Calculated properties

Ti2O3 (#15) by r2SCAN+U with independent particles and r2SCAN+U's gap, where absorption reaches 1 per μm (remark: by direct transitions alone, 0.10 eV above the indirect gap) -> absorption onset (α = 1 μm⁻¹) 0.96 eV
InAuTe2 (#15) by r2SCAN+rVV10 -> net magnetization 0.00 μB per atom
quadruple perovskite Cr4Cu3LaO12 by PBEsol with ACBN0's U's -> ⟨U_p⟩ (ACBN0, most electronegative anion) 5.8 eV
ZnNi4Sc (#216) by r2SCAN meta-GGA -> ratio of the second-largest to the largest principal plasma energy 1, solar-weighted absorptance of a planar surface 35 %, visible light transmittance of a film 10 nm thick 29 %, plasmonic figure of merit −ε′/ε″ at 633 nm 0.92, R at 633 nm 72 %, reflectance contrast between polarisations at 633 nm 0 points